First-principles data

formula	symmetry	system	functional	remark	result
cubic perovskite AlLaO3	-	+2% isotropic strain within the (001) plane	revPBE+D3(BJ)	-	total energy per atom referenced to zero strain 9.770 meV atom⁻¹; mean in-plane stress (negative in compression) 6.984 GPa
In4SbAs2P	P-42m	-1% biaxial strain in the (110) plane	GFN1-xTB (tight binding)	-	total energy per atom referenced to zero strain -8.274 meV atom⁻¹; mean in-plane stress (negative in compression) 1.794 GPa
wurtzite CdSe	P63mc, no. 186	+3% uniaxial deformation along [0001], cell otherwise fixed	DFT (PBEsol)	-	total energy per atom referenced to zero strain 5.706 meV atom⁻¹; uniaxial stress (+ tensile, − compressive) 2.392 GPa
Al3InO6	R3, no. 146	-0.75% isotropic strain within the (10-10) plane	DFT (PBE)	-	total energy per atom referenced to zero strain 1.458 meV atom⁻¹; mean in-plane stress (negative in compression) -2.910 GPa
AlGa5N6	P31m, no. 157	+0.75% isotropic strain within the (0001) plane	GFN1-xTB (tight binding)	-	total energy per atom referenced to zero strain 0.977 meV atom⁻¹; mean in-plane stress (negative in compression) 1.584 GPa
MgO6Sn2Zn	R3, no. 146	+2% isotropic strain within the (0001) plane	PBE+D3	-	total energy per atom referenced to zero strain 9.377 meV atom⁻¹; mean in-plane stress (negative in compression) 6.245 GPa
Ge3Si12Sn	R3m, no. 160	-1.5% isotropic strain within the (0001) plane	r2SCAN meta-GGA	-	total energy per atom referenced to zero strain 6.522 meV atom⁻¹; mean in-plane stress (negative in compression) -3.206 GPa
InGaAs2	P3m1	+1.6% biaxial strain in the (0001) plane, other dimensions held	DFT (PBEsol)	-	total energy per atom referenced to zero strain 5.660 meV atom⁻¹; mean in-plane stress (negative in compression) 2.149 GPa
O2Ti	P3121, no. 152	uniaxial strain ∥ [0001]: -1.5%	DFT-LDA	doubtful: it includes the strain energy of another functional's geometry	total energy per atom referenced to zero strain -0.752 meV atom⁻¹
orthorhombic N2SiZn	-	-3% uniaxial deformation along [010], cell otherwise fixed	CHGNet 0.3.0 (machine-learned potential)	-	total energy per atom referenced to zero strain 8.800 meV atom⁻¹; uniaxial stress (+ tensile, − compressive) -9.070 GPa
Nb7Zr	P2/m, no. 10	-1.5% isotropic strain within the (100) plane	ADP (force field)	-	total energy per atom referenced to zero strain 6.049 meV atom⁻¹; mean in-plane stress (negative in compression) -3.678 GPa
AlAs4Ga3	Amm2, no. 38	+2.25% shear, axes [100] and [010]	MACE-MPA-0 (machine-learned potential)	-	total energy per atom referenced to zero strain 0.763 meV atom⁻¹; stress in shear 0.459 GPa